crystal	space group	case	theory	result
hexagonal MgMoAs₂	P6₃/mmc	-	HSE06 with spin-orbit coupling	calculated energy band gap 0.37 eV
trigonal SrMg₂As₂	P3̄m1	temperature: 300, grain: 50	Boltzmann equation in r²SCAN+rVV10	orientation-averaged phonon thermal conductivity at 300 K from r²SCAN Boltzmann transport calculations 8.79 W/m·K; κL (r2SCAN+vdW, 300 K, grain size 50 nm) 4.6 W/m·K
tetragonal CsScH₄	P4/mmm	-	hybrid DFT (HSE06)	calculated energy band gap 2.73 eV
orthorhombic LiZn₂	Cmmm	-	DFT (r2SCAN)	formation energy from the elements -0.16 eV per atom